{"compound": "amorphous SiO2 surface with an OH density of 4.1 nm⁻²", "system": "bis(ethylcyclopentadienyl)ruthenium adsorbed on a full inhibitor layer of CF3COOH (bound by CF3COOH + OH* → C2O2F3* + H2O; 3.4 per nm²), less one molecule per cell,, 1.45 nm² supercell, gas pressure 10 Pa", "method": "transition-state theory on ωB97M-V//r2SCAN+rVV10", "remark": "not checked against measurements; one patch of a glass that a learned potential made; the slab has a lower form; with estimated vibrations", "log10 of the equilibrium fractional coverage by the intact molecule, ignoring reactions (250 °C)": -6.2}